Relaxed structures from a DFT study of gaseous Y(NCO)3; name: tris(isocyanato)yttrium

They can include metastable forms and fragments. An ion may have rearranged or come apart. Learned potentials proposed many of the starting structures.

The neutral form of Y(NCO)3 (3 C, 3 N, 3 O and 1 Y atoms, singlet), relaxed in ωB97X-D3(BJ):
10
pbc="F F F"
Y -0.002 -0.001 -0.004
O 4.206 -0.253 -1.636
C 3.118 -0.19 -1.213
N 1.998 -0.126 -0.777
O -2.123 3.987 0.165
C -1.574 2.956 0.116
N -1.008 1.894 0.066
O -2.08 -3.731 1.481
C -1.543 -2.765 1.099
N -0.991 -1.77 0.705

The cation of Y(NCO)3 (3 C, 3 N, 3 O and 1 Y atoms, charge +1, doublet), relaxed in ωB97X-D3(BJ):
10
pbc="F F F"
Y 0.535 0.644 1.376
O 2.1 -1.443 -2.294
C 1.856 -0.82 -1.354
N 1.597 -0.171 -0.351
O -2.409 3.736 0.236
C -1.626 2.969 0.6
N -0.8 2.165 0.99
O -0.691 -3.321 -0.357
C -0.427 -2.378 0.254
N -0.134 -1.382 0.9

The anion of Y(NCO)3 (3 C, 3 N, 3 O and 1 Y atoms, charge -1, doublet), relaxed in ωB97X-D3(BJ):
10
pbc="F F F"
Y 0.467 0.085 0.651
O 3.447 -0.401 -2.813
C 2.66 -0.271 -1.935
N 1.867 -0.14 -1.054
O -2.039 3.932 0.486
C -1.393 2.938 0.509
N -0.745 1.937 0.529
O -2.067 -3.664 1.439
C -1.422 -2.695 1.21
N -0.775 -1.721 0.977

The neutral form of Y(NCO)2 (2 C, 2 N, 2 O and 1 Y atoms, doublet), relaxed in ωB97X-D3(BJ):
7
pbc="F F F"
Y -0.093 -1.086 -0.935
O 3.685 -0.337 1.402
C 2.727 -0.572 0.774
N 1.744 -0.82 0.123
O -3.567 1.695 -0.235
C -2.695 0.947 -0.451
N -1.8 0.173 -0.678

The cation of Y(NCO)2 (2 C, 2 N, 2 O and 1 Y atoms, charge +1, singlet), relaxed in ωB97X-D3(BJ):
7
pbc="F F F"
Y -0.152 -1.304 -0.916
O 3.438 -0.081 1.343
C 2.54 -0.458 0.727
N 1.594 -0.867 0.071
O -3.241 1.759 -0.165
C -2.486 0.922 -0.402
N -1.692 0.029 -0.66

The anion of Y(NCO)2 (2 C, 2 N, 2 O and 1 Y atoms, charge -1, singlet), relaxed in ωB97X-D3(BJ):
7
pbc="F F F"
Y 0.021 -0.581 -0.802
O 4.059 -0.795 1.385
C 3.019 -0.737 0.816
N 1.972 -0.677 0.245
O -4.082 1.46 -0.433
C -3.026 0.931 -0.548
N -1.963 0.4 -0.663
